DFT results

monoclinic InAlP₂O₈ (space group C2/m) was studied in PBE0, where its formation energy equals -2.43 eV/atom. Within r²SCAN, tetragonal Au₃ErSm₂Sb₄ (space group I4̄2d) is found to have a formation energy of -0.96 eV/atom. Ba2Sr2GeTe2 (space group Fdd2) was studied in r²SCAN+rVV10, where its formation energy equals -1.44 eV/atom. Within r²SCAN, Ce2Os3Si (space group R-3m) is found to have a formation energy of -0.41 eV/atom. monoclinic ThIn₂I₆ (space group P2₁/c) was studied in r²SCAN+rVV10, where its formation energy equals -1.01 eV/atom. Within r²SCAN, HfNi3Cu2 (space group R3m) is found to have a formation energy of -0.30 eV/atom. Within r²SCAN+rVV10, triclinic Sn₄CrO₁₁ (space group P1̄) is found to have a formation energy of -1.80 eV/atom. triclinic SnBeMg₁₅Si₁₅As₂₄P₈ (space group P1) was studied in r²SCANh, where its formation energy equals -0.43 eV/atom.